Calculated properties

At the TASK level, an As-site vacancy near the interface of Al<sub>2</sub>O<sub>3</sub> atop As-terminated In<sub>0.5</sub>Ga<sub>0.5</sub>As(001) (d = 9.7 Å from interface 1 on the In<sub>0.5</sub>Ga<sub>0.5</sub>As side, upper In<sub>0.5</sub>Ga<sub>0.5</sub>As (001) face with As termination contacting Al<sub>2</sub>O<sub>3</sub>, 2×Ga + 2×In coordination) (remark: one site in one model; shallow levels aren't counted) shows an equilibrium charge state with E<sub>F</sub> = E<sub>VBM</sub> of In<sub>0.5</sub>Ga<sub>0.5</sub>As of 1 e and a charge state with the lowest formation energy for E<sub>F</sub> at the CBM of In<sub>0.5</sub>Ga<sub>0.5</sub>As of -1 e.